Calculated properties

HSE06 predicts that a Cd_Ga center (site 4 of 6) in Ga3P2As [P3m1] (1 in 18) has a calculated widest gap near the Fermi level of 1.431 eV and a calculated gap between filled and empty levels of 0.000 eV.